{"compound": "bare Si0.5Ge0.5(100), with buckled dimers (p(2×2))", "system": "recoil ejection of Ge from the surface, kick along the outward normal to the Ge atom, which has 2 Ge-Ge and 1 Ge-Si bonds to the surface and is outermost, 1.22 nm² cell at 0 K", "method": "r2SCAN molecular dynamics", "remark": "not checked against measurements; from the kinematics of one elastic head-on hit from behind, so not a sputtering threshold", "E_min for He ions to deliver the threshold recoil [eV]": 37.0, "E_min for Ne ions to deliver the threshold recoil [eV]": 10.8, "E_min for Ar ions to deliver the threshold recoil [eV]": 8.00, "E_min for Kr ions to deliver the threshold recoil [eV]": 7.36, "E_min for Xe ions to deliver the threshold recoil [eV]": 7.98, "electron energy at which the maximum energy transfer T_max equals the threshold recoil energy [keV]": 202}
{"compound": "rearranged form of amorphous Si3N4 with NH2 and NH", "system": "recoil ejection of Si from the surface, kick along the outward normal to the Si atom, which has 4 Si-N bonds to the surface and lies 3.29 Å below the highest atom, 1.16 nm² cell at 0 K", "method": "r2SCAN molecular dynamics", "remark": "not checked against measurements; it probably has to squeeze past another atom; a learned potential made the glass; from the kinematics of one elastic head-on hit from behind, so not a sputtering threshold", "E_min for He ions to deliver the threshold recoil [eV]": 42.5, "E_min for Ne ions to deliver the threshold recoil [eV]": 19.1, "E_min for Ar ions to deliver the threshold recoil [eV]": 19.1, "E_min for Kr ions to deliver the threshold recoil [eV]": 24.7, "E_min for Xe ions to deliver the threshold recoil [eV]": 32.0, "electron energy at which the maximum energy transfer T_max equals the threshold recoil energy [keV]": 199}
{"compound": "initially bare TiN(100), then modified (N replaced by 3 F: 5.6 per nm²)", "system": "recoil ejection of F from the surface, kick along the outward normal to the F atom, which has 1 F-Ti bond to the surface and lies 0.02 Å below the highest atom, 0.71 nm² cell at 0 K", "method": "r2SCAN molecular dynamics", "remark": "not checked against measurements; the fragment may still share charge with the slab where its flight was stopped; from the kinematics of one elastic head-on hit from behind, so not a sputtering threshold", "E_min for He ions to deliver the threshold recoil [eV]": 14.2, "E_min for Ne ions to deliver the threshold recoil [eV]": 8.17, "E_min for Ar ions to deliver the threshold recoil [eV]": 9.34, "E_min for Kr ions to deliver the threshold recoil [eV]": 13.5, "E_min for Xe ions to deliver the threshold recoil [eV]": 18.5, "electron energy at which the maximum energy transfer T_max equals the threshold recoil energy [keV]": 66.3}
{"compound": "(2×1)-reconstructed Si(100) surface with one H per dimer atom, of which 3.4 per nm² are then replaced with Br", "system": "recoil ejection of Br from the surface, kick along the outward normal to the Br atom, which has 1 Br-Si bond to the surface and is outermost, 1.18 nm² cell at 0 K", "method": "r2SCAN molecular dynamics", "remark": "this method missed its lab check on differences between elements' cohesive energies; from the kinematics of one elastic head-on hit from behind, so not a sputtering threshold", "E_min for He ions to deliver the threshold recoil [eV]": 26.9, "E_min for Ne ions to deliver the threshold recoil [eV]": 7.60, "E_min for Ar ions to deliver the threshold recoil [eV]": 5.50, "E_min for Kr ions to deliver the threshold recoil [eV]": 4.89, "E_min for Xe ions to deliver the threshold recoil [eV]": 5.20, "electron energy at which the maximum energy transfer T_max equals the threshold recoil energy [keV]": 155}
{"compound": "rearranged form of α-cristobalite SiO2(101) with NH2", "system": "recoil ejection of O from the surface, kick along the outward normal to the O atom, which has 2 O-Si bonds to the surface and lies 2.29 Å below the highest atom, 1.63 nm² cell at 0 K", "method": "r2SCAN molecular dynamics", "remark": "not checked against measurements; from the kinematics of one elastic head-on hit from behind, so not a sputtering threshold", "E_min for He ions to deliver the threshold recoil [eV]": 18.3, "E_min for Ne ions to deliver the threshold recoil [eV]": 11.9, "E_min for Ar ions to deliver the threshold recoil [eV]": 14.4, "E_min for Kr ions to deliver the threshold recoil [eV]": 21.8, "E_min for Xe ions to deliver the threshold recoil [eV]": 30.3, "electron energy at which the maximum energy transfer T_max equals the threshold recoil energy [keV]": 79.4}